r²SCAN gives MgCN2 (R-3m) a Tr(κ_L)/3 at room temperature of 27.86 W/m·K, an in-plane (⊥ c) lattice thermal conductivity at room temperature of 26.34 W/m·K, a c-axis component of the lattice thermal conductivity tensor at room temperature of 30.91 W/m·K and a lattice thermal conductivity (κ_xx + κ_yy + κ_zz)/3 at room temperature with one isotope per element of 28.96 W/m·K.
SevenNet-l3i5 (machine-learned potential) predicts that Ca₂SrAs₂ (P3̄m1) has a lowest optical-branch frequency at the BZ center (negative for an imaginary mode) of 88.04 cm^-1.